1. Mo substituting for Ru at the Σ3 (112)[1-10] symmetric tilt grain boundary in CsCl-type RuAl, 4.59 solute atoms per nm²: r2SCAN (remark: the solute changed the boundary's structure) smallest distance between an molybdenum atom and any ruthenium atom 2.40 Å, smallest distance between an molybdenum atom and any aluminum atom 2.58 Å, Bader charge on the molybdenum solute -0.20 e, normal expansion relative to the clean grain boundary 0.09 Å
2. Mo-decorated (11-23)[1-100] symmetric tilt grain boundary in hcp Ru, substituting for Ru, 1.21 solute atoms per nm²: r2SCAN smallest distance between an molybdenum atom and any ruthenium atom 2.65 Å, Bader charge on the molybdenum solute 0.82 e, normal expansion relative to the clean grain boundary 0.01 Å